Relaxed structures from a DFT study of Zn on Al's site near the interface of amorphous Al2O3 on amorphous InGaZn4O7

They can include metastable forms and reference structures, such as a clean host or a free molecule. Learned potentials proposed many of the starting structures, and made any amorphous part.

A periodic cell (Al51Ga11In11O155Zn45, net moment 1 μB), relaxed in r2SCAN:
273
Lattice="11 0 0 0 11 0 0 0 25.5228" pbc="T T T"
O 5.487 3.652 0.18
Zn 2.496 6.777 0.17
O 8.642 7.761 0.204
Zn 0.461 1.079 0.349
Al 10.664 4.507 0.371
Ga 6.632 0.482 0.5
Zn 10.607 7.818 0.536
Zn 5.116 8.623 0.47
O 7.037 9.715 0.582
In 7.631 5.867 0.683
O 3.216 8.822 0.719
Zn 3.614 3.954 0.767
O 3.455 1.988 1.122
Zn 8.733 2.263 1.306
O 3.033 5.62 1.539
O 6.042 7.203 1.475
O 10.385 1.455 1.973
O 7.935 3.969 2.005
O 6.833 1.369 2.074
O 0.822 7.62 2.144
O 10.869 4.495 2.163
In 7.782 8.474 2.159
In 5.978 3.295 2.369
Zn 4.487 6.569 2.464
O 1.676 10.75 2.506
Zn 1.347 5.756 2.588
O 8.656 6.592 2.584
Zn 2.346 8.916 2.556
Ga 2.978 1.054 2.732
Zn 10.793 10.834 2.956
O 9.526 9.361 3.051
Zn 0.316 2.775 3.163
O 4.925 4.89 3.324
O 4.343 0.197 3.589
O 2.215 2.515 3.624
Zn 10.511 7.716 3.622
O 3.77 7.986 3.613
In 9.011 4.83 3.66
O 6.923 9.616 3.66
Zn 6.323 0.625 3.822
O 5.639 2.54 4.352
O 1.969 5.506 4.465
Zn 5.292 8.912 4.453
O 10.228 3.358 4.743
In 3.42 3.87 4.674
Ga 8.633 10.027 4.665
O 10.298 0.156 4.881
Zn 5.765 5.762 4.87
O 0.93 8.429 4.912
O 9.981 6.327 5.065
Zn 2.602 7.349 5.09
O 7.594 5.041 5.28
O 7.668 0.465 5.359
Zn 4.246 0.601 5.506
O 6.361 7.418 5.583
Zn 0.899 10.303 5.551
In 0.413 4.83 5.777
Zn 9.456 1.625 5.925
Ga 8.144 6.867 5.928
O 8.919 8.653 5.859
O 4.678 4.659 6.093
O 4.985 9.826 6.133
O 2.456 0.277 6.171
In 6.486 3.244 6.198
O 1.905 3.592 6.656
In 10.746 7.92 6.678
O 3.315 7.745 6.841
O 5.329 1.493 6.941
Zn 6.571 10.865 6.881
Zn 1.576 1.681 7.065
O 8.22 2.467 7.177
Zn 5.398 8.204 7.247
Zn 2.972 9.648 7.346
O 0.624 6.158 7.471
O 0.801 9.515 7.481
O 10.751 1.5 7.606
O 8.768 6.89 7.751
Zn 4.706 5.143 7.971
O 6.268 4.053 8.22
Zn 2.397 6.824 8.234
O 6.712 9.613 8.365
Zn 4.267 1.225 8.531
Ga 2.012 3.866 8.527
O 5.621 6.778 8.534
Zn 9.752 2.882 8.56
Zn 0.066 10.864 8.659
Zn 7.046 2.39 8.822
O 2.598 2.147 8.914
Zn 7.321 5.637 8.865
O 3.883 10.34 8.929
Zn 10.27 5.72 8.966
O 3.156 5.143 9.147
In 8.319 8.536 9.129
O 0.431 4.008 9.428
O 8.81 4.476 9.357
O 9.52 10.146 9.683
O 5.714 1.417 9.908
O 2.392 7.737 9.871
O 8.604 2.052 10.094
Zn 5.688 10.247 10.057
O 10.459 7.146 10.261
O 1.171 10.983 10.274
O 7.538 7.098 10.421
Zn 5.526 7.29 10.394
In 2.853 9.627 10.677
Ga 8.572 0.374 10.821
In 2.16 1.715 10.984
Ga 8.444 3.689 11.12
Ga 1.1 7.267 11.059
Zn 3.485 5.122 11.212
O 4.771 8.853 11.247
O 6.619 3.908 11.344
O 7.185 10.343 11.314
Ga 5.428 2.476 11.378
Zn 0.429 4.407 11.386
Zn 10.79 9.984 11.411
O 3.733 3.203 11.565
Zn 8.994 6.954 11.717
O 3.503 0.328 11.803
O 9.624 4.949 11.846
O 4.95 6.149 11.944
O 1.197 8.816 12.046
O 1.719 5.776 12.058
O 9.769 0.412 12.204
O 0.726 2.663 12.166
O 9.39 8.645 12.649
Zn 6.475 5.307 12.764
O 8.453 2.649 12.896
Zn 4.726 7.85 12.972
Zn 7.726 9.574 13.005
O 5.649 1.613 13.114
Ga 10.179 1.983 13.127
Al 4.128 0.54 13.408
O 8 6.226 13.607
Zn 0.004 8.571 13.68
Zn 9.672 5.292 13.794
O 3.01 7.537 13.883
Zn 4.292 3.277 13.992
Al 2.006 6.077 14.015
Ga 7.1 2.421 14.115
Zn 1.564 2.687 14.142
O 6.327 8.307 14.107
O 2.712 4.431 14.232
O 0.224 6.667 14.24
O 3.193 1.672 14.277
O 6.162 4.067 14.321
O 4.22 9.991 14.324
O 0.186 1.258 14.431
O 10.53 3.735 14.385
O 7.199 10.618 14.602
O 1.22 9.621 14.812
Al 2.845 8.935 14.931
Al 7.568 7.305 14.96
Al 5.771 9.748 15.248
Al 0.357 10.987 15.541
O 7.751 1.877 15.78
O 9.03 7.831 15.835
Al 8.108 0.175 15.971
Al 5.874 4.748 16.047
O 4.351 5.695 15.99
O 1.837 6.022 16
O 9.702 10.431 15.968
Al 10.736 3.759 16.104
Al 2.965 4.417 16.127
Al 0.192 6.702 16.068
O 4.578 3.233 16.159
O 6.875 6.334 16.247
O 1.479 3.24 16.256
O 5.307 0.154 16.562
O 10.079 5.413 16.579
O 3.17 8.461 16.588
O 6.323 8.875 16.696
O 0.944 0.479 17.044
O 7.341 4.114 16.985
Al 9.725 8.96 16.956
Al 4.824 1.777 17.124
O 0.328 8.199 17.069
O 9.821 2.834 17.222
Al 3.473 6.494 17.369
Al 1.613 1.962 17.512
Al 8.463 5.386 17.481
Al 7.919 2.514 17.554
O 7.703 10.991 17.719
Al 6.396 7.446 17.797
Al 1.917 8.697 17.84
O 3.049 4.724 17.905
O 3.276 1.52 17.973
Al 6.041 10.222 17.975
O 6.13 2.297 18.282
O 4.998 6.537 18.411
O 7.726 6.571 18.597
O 2.403 7.209 18.598
O 9.439 9.388 18.659
O 1.065 2.912 18.901
O 2.205 10.058 18.91
O 9.118 4.551 19.033
O 8.798 1.856 19.104
Al 10.173 3.084 19.053
O 5.974 8.793 19.078
Al 8.883 0.084 19.21
O 5.065 0.08 19.347
Al 3.32 0.36 19.325
Al 2.463 4.165 19.432
Al 5.643 3.017 19.818
O 1.117 5.284 20.035
Al 5.202 5.885 20.038
Al 10.004 8.469 20.043
O 3.841 3.089 20.093
O 6.417 4.603 20.082
Al 8.17 5.579 20.134
O 0.726 8.375 20.15
O 10.681 0.17 20.256
Al 2.018 6.934 20.302
O 9.353 6.942 20.445
Al 1.228 10.089 20.502
O 7.699 10.775 20.544
O 3.57 5.59 20.599
Al 5.029 8.576 20.556
Al 6.041 0.289 20.886
O 10.486 3.079 20.898
O 3.286 8.308 20.932
O 2.566 0.367 20.951
O 5.879 7.1 21.169
O 5.633 1.957 21.27
Al 0.6 4.352 21.411
Al 10.565 1.432 21.517
O 9.496 9.144 21.623
O 5.29 9.899 21.689
Al 3.912 2.73 21.907
O 2.227 3.774 22.008
O 8.373 5.504 22.012
O 1.82 6.577 22.139
Al 9.021 7.259 22.158
Al 8.384 10.439 22.205
O 9.089 1.132 22.413
Al 3.334 5.354 22.447
O 1.039 9.85 22.416
O 0.81 1.413 22.741
Al 2.938 8.089 22.694
Al 2.214 0.281 22.751
O 4.679 4.103 22.817
O 6.806 0.214 23.022
O 10.815 4.757 22.987
O 7.649 7.871 23.028
O 4.209 6.875 23.094
Al 5.993 7.134 23.089
O 3.533 1.544 23.24
O 10.403 7.45 23.273
O 7.5 3.355 23.417
Al 8.911 4.549 23.353
Al 10.613 9.252 23.409
Al 7.827 1.626 23.526
O 3.366 9.8 23.459
Al 5.21 10.249 23.458
Al 0.764 6.355 23.647
Zn 1.069 3.024 23.699
O 8.981 9.928 23.873
Al 5.964 4.168 24.049
O 2.516 5.292 24.155
O 1.924 7.839 24.19
O 5.821 8.715 24.174
O 6.481 5.823 24.27
Al 7.765 8.837 24.582
O 2.354 3.993 24.798
O 2.054 0.336 24.979
O 5.056 0.266 25.034
Al 3.594 1.244 25.04
Al 2.106 9.494 24.971
O 9.082 4.822 25.092
O 0.287 9.479 25.13
O 8.003 1.419 25.239
O 10.931 2.867 25.287
O 0.424 6.044 25.418

A periodic cell (Al51Ga11In11O155Zn45, net moment 1 μB), relaxed in r2SCAN:
273
Lattice="11 0 0 0 11 0 0 0 25.5228" pbc="T T T"
Al 3.629 1.323 0.145
Zn 3.615 4.355 0.096
Zn 2.495 6.812 0.081
O 2.196 0.28 0.159
O 5.597 3.961 0.204
O 8.582 7.774 0.185
Zn 0.57 1.303 0.254
Al 10.642 4.583 0.367
Zn 10.566 7.889 0.441
Zn 5.11 8.659 0.38
Ga 6.661 0.515 0.516
O 7.027 9.747 0.596
In 7.526 5.836 0.664
O 3.213 8.755 0.765
Zn 8.669 2.285 1.412
O 3.02 5.635 1.448
O 6.01 7.23 1.449
O 4.044 1.819 1.795
O 10.435 1.528 1.917
O 6.922 1.35 2.135
O 7.806 3.963 2.07
O 0.792 7.643 2.127
In 7.765 8.472 2.13
O 10.841 4.506 2.172
In 5.762 3.189 2.289
Zn 4.476 6.535 2.404
Zn 1.348 5.776 2.507
O 8.642 6.604 2.597
Zn 2.344 8.841 2.577
Zn 10.741 10.878 2.848
O 9.538 9.369 3.014
Ga 3.068 0.925 3.101
O 1.703 10.633 3.106
Zn 0.341 2.799 3.171
O 4.891 4.874 3.328
In 8.956 4.817 3.639
Zn 10.466 7.676 3.571
O 3.793 7.915 3.64
O 6.96 9.59 3.688
O 2.168 2.415 3.826
Zn 6.336 0.617 3.855
O 4.426 10.968 3.889
O 5.543 2.5 4.392
O 1.95 5.477 4.418
Zn 5.26 8.963 4.446
In 3.423 3.864 4.638
Ga 8.664 10.011 4.643
O 10.21 3.366 4.735
Zn 5.748 5.755 4.842
O 10.312 0.148 4.851
O 0.933 8.362 4.902
O 9.944 6.316 5.061
Zn 2.616 7.301 5.091
Zn 1.081 10.31 5.183
O 7.569 5.013 5.285
O 7.698 0.446 5.39
O 6.353 7.379 5.606
Zn 4.322 0.526 5.746
In 0.393 4.84 5.739
Zn 9.456 1.579 5.924
Ga 8.135 6.853 5.931
O 8.911 8.649 5.864
O 4.649 4.645 6.09
O 2.463 0.23 6.212
In 6.473 3.242 6.166
O 5.099 9.756 6.227
In 10.756 7.961 6.634
O 1.84 3.586 6.655
O 3.302 7.733 6.856
Zn 6.677 10.789 6.931
Zn 1.529 1.658 6.998
O 5.431 1.455 7.072
O 8.214 2.475 7.152
Zn 5.376 8.165 7.274
O 0.594 6.168 7.434
Zn 2.811 9.593 7.445
O 0.798 9.474 7.535
O 10.72 1.494 7.596
O 8.736 6.863 7.758
Zn 4.678 5.101 7.968
O 6.263 4.04 8.205
Zn 2.359 6.79 8.229
O 6.743 9.557 8.431
Ga 1.981 3.829 8.516
O 5.595 6.737 8.538
Zn 4.238 1.185 8.589
Zn 9.722 2.877 8.551
Zn 0.057 10.857 8.64
Zn 6.994 2.337 8.776
O 2.564 2.111 8.885
Zn 7.302 5.619 8.86
Zn 10.246 5.723 8.933
O 3.867 10.293 8.94
O 3.124 5.117 9.123
In 8.374 8.487 9.178
O 8.792 4.473 9.345
O 0.397 4.01 9.404
O 9.51 10.154 9.675
O 5.699 1.391 9.935
O 2.365 7.721 9.86
O 8.557 2.043 10.059
Zn 5.687 10.214 10.076
O 10.407 7.16 10.233
O 1.165 10.974 10.262
O 7.514 7.06 10.428
Zn 5.508 7.264 10.4
In 2.837 9.602 10.702
Ga 8.551 0.376 10.81
In 2.145 1.699 10.982
Ga 1.055 7.265 11.038
Ga 8.412 3.676 11.103
Zn 3.45 5.107 11.221
O 4.763 8.831 11.25
O 6.59 3.912 11.327
O 7.178 10.336 11.322
Ga 5.404 2.477 11.384
Zn 0.399 4.395 11.367
Zn 10.777 9.998 11.407
O 3.698 3.185 11.491
Zn 8.963 6.94 11.747
O 3.486 0.308 11.812
O 9.597 4.936 11.83
O 4.923 6.136 11.941
O 1.683 5.77 12.022
O 1.175 8.812 12.028
O 0.711 2.662 12.149
O 9.756 0.428 12.181
O 9.386 8.656 12.625
Zn 6.455 5.299 12.764
O 8.433 2.64 12.862
Zn 4.729 7.836 12.992
Zn 7.73 9.585 13.018
O 5.627 1.625 13.116
Ga 10.167 1.99 13.129
Al 4.117 0.525 13.416
O 7.989 6.232 13.59
Zn 10.995 8.585 13.677
Zn 9.646 5.265 13.785
O 2.988 7.525 13.851
Al 1.975 6.064 13.999
Ga 7.099 2.424 14.107
Zn 1.562 2.675 14.136
Zn 4.301 3.259 14.062
O 6.338 8.329 14.096
O 2.708 4.42 14.191
O 0.181 6.665 14.177
O 3.186 1.657 14.283
O 6.175 4.075 14.32
O 4.22 9.975 14.333
O 0.198 1.226 14.391
O 10.491 3.703 14.382
O 7.196 10.655 14.586
O 1.228 9.611 14.82
Al 2.847 8.902 14.934
Al 7.565 7.308 14.959
Al 5.786 9.767 15.254
Al 0.352 10.983 15.54
O 7.791 1.901 15.751
O 9.064 7.796 15.808
O 1.763 5.987 15.927
O 9.692 10.405 15.933
Al 8.119 0.192 15.963
Al 5.877 4.777 16.049
O 4.318 5.692 15.975
Al 0.131 6.713 16.01
O 4.585 3.247 16.139
Al 10.734 3.759 16.103
Al 2.923 4.448 16.113
O 1.472 3.241 16.23
O 6.788 6.381 16.209
O 5.32 0.162 16.55
O 10.079 5.402 16.568
O 3.173 8.381 16.575
O 6.418 8.92 16.691
O 0.878 0.527 17.045
O 7.378 4.154 16.978
O 0.314 8.18 17.043
Al 9.713 8.952 16.955
Al 4.83 1.792 17.102
O 9.826 2.861 17.248
Al 3.524 6.488 17.395
Al 1.603 1.984 17.507
Al 7.94 2.521 17.538
Al 8.539 5.354 17.544
O 7.728 0.069 17.717
Al 6.418 7.463 17.782
Al 1.9 8.617 17.823
O 3.272 1.531 17.919
O 3.039 4.728 17.894
Al 6.083 10.263 17.981
O 6.146 2.347 18.214
O 5.032 6.535 18.41
O 7.782 6.607 18.547
O 2.418 7.165 18.605
O 9.431 9.426 18.646
O 2.225 10.021 18.79
O 1.079 2.933 18.895
O 8.784 1.91 19.125
Al 10.193 3.086 19.109
O 9.164 4.584 19.1
O 5.942 8.821 19.054
Al 8.921 0.141 19.241
Al 3.328 0.326 19.219
O 5.088 0.142 19.321
Al 2.477 4.169 19.441
Al 5.712 3.114 19.734
O 0.706 8.379 20.04
Al 9.981 8.514 20.046
O 3.912 3.144 20.078
O 6.445 4.708 20.058
O 1.134 5.264 20.074
Al 5.189 5.956 20.077
Al 8.17 5.631 20.157
O 10.676 0.208 20.251
Al 2.019 6.934 20.314
Al 1.211 10.087 20.388
O 9.3 7.015 20.466
O 7.719 10.796 20.549
O 3.568 5.638 20.643
Al 5.008 8.674 20.562
O 2.458 0.389 20.754
Al 6.076 0.376 20.886
O 10.56 3.034 20.946
O 3.264 8.384 20.929
O 5.845 2.095 21.163
O 5.842 7.195 21.177
Al 0.617 4.343 21.468
Al 10.697 1.41 21.624
O 9.535 9.206 21.64
O 5.257 10.008 21.672
Al 4.143 2.703 21.864
O 2.264 3.781 22.037
O 8.351 5.564 22.033
O 1.788 6.663 22.126
Al 9.002 7.309 22.191
Al 8.381 10.482 22.224
O 1.074 9.841 22.298
Al 2.361 0.269 22.538
O 9.179 1.143 22.47
Al 3.306 5.405 22.522
Al 2.86 8.17 22.694
O 3.912 1.189 22.78
O 4.715 4.137 22.826
O 0.986 1.393 22.868
O 6.812 0.344 22.993
O 10.782 4.851 22.962
O 7.616 7.99 22.99
O 4.165 6.967 23.131
Al 5.941 7.294 23.077
Al 8.962 4.605 23.345
O 10.391 7.495 23.299
O 7.555 3.41 23.406
Al 10.631 9.303 23.354
Al 5.059 10.6 23.408
Al 7.885 1.683 23.54
O 3.257 9.888 23.539
Al 0.772 6.363 23.649
Zn 1.555 3.128 23.795
O 8.976 9.97 23.886
Al 6.048 4.266 23.995
O 2.406 5.268 24.147
O 5.77 8.918 24.112
O 6.481 5.948 24.2
O 1.872 7.915 24.207
Al 7.723 8.909 24.565
O 3.029 2.733 24.947
O 5.053 0.422 25.114
O 9.048 4.82 25.12
O 0.293 9.581 25.074
Al 2.117 9.573 25.054
O 0.182 3.07 25.204
O 8.018 1.492 25.268
O 0.376 6.122 25.44

A periodic cell (Al51Ga11In11O155Zn45, charge +1), relaxed in r2SCAN:
273
Lattice="11 0 0 0 11 0 0 0 25.5228" pbc="T T T"
O 2.232 0.443 0.05
Zn 0.318 1.006 0.143
Al 3.637 1.496 0.092
O 5.708 4.004 0.232
Zn 2.3 6.962 0.243
O 8.631 7.869 0.203
Al 10.714 4.438 0.251
Zn 3.779 4.462 0.313
Zn 5.088 8.681 0.42
Ga 6.629 0.551 0.529
O 6.974 9.77 0.594
In 7.566 5.795 0.717
Zn 10.466 8.329 0.665
O 3.201 8.861 0.783
Zn 8.69 2.246 1.44
O 6.019 7.223 1.413
O 3.024 5.715 1.5
O 4.066 1.913 1.761
O 10.425 1.479 1.913
O 0.789 7.62 1.957
O 7.851 3.934 2.078
O 10.89 4.458 2.055
In 7.723 8.451 2.14
O 6.937 1.342 2.155
In 5.815 3.184 2.352
Zn 4.512 6.56 2.445
Zn 1.341 5.697 2.514
O 8.615 6.569 2.563
Zn 2.363 8.869 2.632
O 9.584 9.332 2.889
Zn 10.791 10.88 2.903
O 1.734 10.66 3.035
Ga 3.096 0.947 3.052
Zn 0.373 2.769 3.11
O 4.924 4.878 3.324
In 8.984 4.796 3.645
Zn 10.495 7.662 3.553
O 3.805 7.935 3.638
O 6.98 9.579 3.68
O 2.196 2.429 3.788
O 4.454 10.986 3.836
Zn 6.36 0.615 3.881
O 5.554 2.506 4.42
O 1.967 5.459 4.395
Zn 5.265 8.981 4.474
Ga 8.672 9.995 4.608
O 10.249 3.34 4.678
In 3.449 3.848 4.653
O 10.306 0.094 4.843
O 0.957 8.342 4.808
Zn 5.763 5.752 4.859
O 10.008 6.261 4.994
Zn 2.631 7.266 5.084
O 7.598 5.02 5.286
Zn 1.046 10.27 5.318
O 7.706 0.41 5.386
O 6.373 7.392 5.578
Zn 4.346 0.56 5.704
In 0.424 4.791 5.726
O 8.979 8.574 5.725
Zn 9.469 1.552 5.925
Ga 8.145 6.841 5.913
O 4.665 4.657 6.094
O 2.498 0.248 6.18
In 6.496 3.243 6.199
O 5.059 9.762 6.243
O 1.889 3.573 6.646
In 10.785 7.903 6.598
O 3.301 7.701 6.827
Zn 6.669 10.787 6.938
Zn 1.572 1.648 7.02
O 5.45 1.455 7.061
O 8.25 2.471 7.141
Zn 5.419 8.144 7.265
O 0.62 6.131 7.414
O 0.819 9.499 7.385
Zn 2.938 9.594 7.375
O 10.757 1.473 7.58
O 8.802 6.891 7.717
Zn 4.704 5.103 7.981
O 6.272 4.022 8.217
Zn 2.387 6.781 8.221
O 6.799 9.564 8.421
Zn 9.749 2.856 8.537
Ga 2.009 3.829 8.512
O 5.625 6.734 8.543
Zn 4.273 1.179 8.585
Zn 0.1 10.818 8.608
Zn 7.029 2.329 8.784
O 2.603 2.115 8.89
Zn 7.32 5.606 8.867
Zn 10.27 5.706 8.925
O 3.9 10.29 8.931
O 3.143 5.114 9.134
In 8.403 8.481 9.182
O 8.817 4.459 9.333
O 0.423 3.992 9.398
O 9.565 10.134 9.671
O 2.364 7.73 9.836
O 5.729 1.372 9.937
O 8.598 2.026 10.059
Zn 5.728 10.201 10.065
O 10.434 7.144 10.223
O 1.202 10.956 10.231
O 7.548 7.047 10.424
Zn 5.543 7.262 10.399
In 2.874 9.595 10.684
Ga 8.592 0.354 10.804
In 2.167 1.686 10.972
Ga 1.08 7.256 11.031
Ga 8.444 3.663 11.091
Zn 3.479 5.094 11.213
O 6.622 3.89 11.33
O 4.788 8.823 11.252
O 7.221 10.313 11.32
Ga 5.434 2.456 11.38
Zn 0.425 4.381 11.358
Zn 10.827 9.993 11.392
O 3.732 3.173 11.534
Zn 8.994 6.923 11.737
O 3.493 0.298 11.82
O 9.624 4.924 11.826
O 4.949 6.12 11.938
O 1.706 5.761 12.022
O 1.202 8.797 12.031
O 9.794 0.403 12.182
O 0.739 2.648 12.153
O 9.4 8.62 12.645
Zn 6.48 5.285 12.752
O 8.459 2.619 12.864
Zn 4.743 7.818 12.978
Zn 7.752 9.564 13.016
O 5.646 1.605 13.121
Ga 10.191 1.969 13.122
Al 4.129 0.513 13.42
O 8.003 6.203 13.604
Zn 0.017 8.561 13.667
Zn 9.666 5.252 13.776
O 3.009 7.506 13.855
Zn 4.309 3.253 14.003
Al 1.995 6.052 13.988
Ga 7.117 2.412 14.097
Zn 1.58 2.661 14.129
O 6.336 8.287 14.123
O 2.724 4.414 14.203
O 0.212 6.641 14.203
O 3.206 1.645 14.301
O 6.19 4.06 14.319
O 4.228 9.959 14.333
O 0.21 1.222 14.408
O 10.509 3.695 14.381
O 7.206 10.606 14.602
O 1.237 9.587 14.829
Al 2.861 8.886 14.925
Al 7.58 7.28 14.962
Al 5.786 9.727 15.252
Al 0.367 10.965 15.536
O 7.785 1.876 15.757
O 9.052 7.797 15.829
Al 8.125 0.169 15.962
Al 5.893 4.747 16.04
O 4.359 5.685 15.993
O 1.812 5.984 15.966
Al 0.168 6.682 16.027
O 9.708 10.403 15.954
O 4.585 3.238 16.125
Al 10.732 3.75 16.098
Al 2.958 4.424 16.104
O 1.477 3.24 16.233
O 6.863 6.342 16.26
O 5.309 0.14 16.552
O 10.079 5.395 16.579
O 3.19 8.362 16.571
O 6.36 8.885 16.721
O 0.908 0.49 17.048
O 7.374 4.126 16.994
Al 9.73 8.939 16.954
Al 4.827 1.776 17.069
O 0.324 8.156 17.055
O 9.831 2.842 17.246
Al 3.516 6.476 17.381
Al 1.6 1.967 17.481
Al 7.944 2.506 17.527
Al 8.493 5.389 17.511
O 7.717 0.027 17.719
Al 6.402 7.451 17.811
Al 1.916 8.595 17.8
O 3.275 1.547 17.926
O 3.065 4.701 17.901
Al 6.062 10.231 17.977
O 6.128 2.331 18.206
O 5.013 6.537 18.442
O 7.768 6.618 18.599
O 2.428 7.155 18.619
O 9.446 9.408 18.653
O 2.242 9.99 18.783
O 1.068 2.91 18.881
O 8.787 1.884 19.121
Al 10.176 3.087 19.091
O 9.148 4.585 19.093
O 5.924 8.81 19.109
Al 8.906 0.114 19.216
Al 3.33 0.314 19.189
O 5.082 0.128 19.309
Al 2.422 4.113 19.39
Al 5.686 3.133 19.693
O 6.411 4.717 20.064
O 1.157 5.242 20.1
Al 5.173 5.972 20.105
O 0.719 8.353 20.065
Al 9.999 8.512 20.055
O 3.869 3.155 20.153
Al 8.174 5.64 20.152
O 10.704 0.179 20.251
Al 2.026 6.913 20.322
Al 1.229 10.07 20.352
O 9.344 7.005 20.502
O 7.722 10.77 20.544
Al 4.956 8.697 20.6
O 2.489 0.348 20.744
O 3.551 5.67 20.683
Al 6.084 0.355 20.839
O 10.571 3.038 20.933
O 3.225 8.365 21
O 5.884 2.083 21.111
O 5.726 7.215 21.29
Al 0.55 4.386 21.5
Al 10.677 1.41 21.582
O 9.553 9.23 21.653
O 5.226 10.049 21.68
Al 4.306 2.655 21.863
O 8.2 5.658 22.036
O 1.752 6.652 22.227
Al 8.954 7.367 22.19
Al 8.365 10.496 22.227
O 2.105 3.951 22.308
O 1.145 9.711 22.294
O 9.165 1.16 22.444
Al 3.283 5.323 22.448
Al 2.403 0.275 22.511
Al 2.555 8.343 22.687
O 3.909 1.23 22.805
O 0.976 1.298 22.8
O 4.751 4.137 22.762
O 10.606 4.999 22.855
O 6.816 0.354 23.003
O 7.602 8.115 22.986
Al 5.995 7.336 23.122
O 4.081 6.95 23.207
Al 8.864 4.692 23.334
O 7.537 3.434 23.418
O 10.272 7.591 23.397
Al 10.618 9.376 23.375
Al 5.069 10.617 23.428
O 3.251 9.927 23.544
Al 7.899 1.702 23.554
Al 0.574 6.45 23.597
Zn 1.511 2.908 23.863
O 8.982 10.039 23.903
Al 6.032 4.303 24.002
O 5.711 8.914 24.121
O 3.496 5.982 24.214
O 6.5 5.984 24.192
O 1.71 8.044 24.27
Al 7.73 8.98 24.598
O 3.094 2.992 24.934
O 5.046 0.517 25.088
O 0.014 2.849 25.09
O 9.113 4.92 25.095
Al 2.154 9.708 25.087
O 0.277 9.884 25.109
O 0.804 5.675 25.158
O 8.013 1.494 25.278
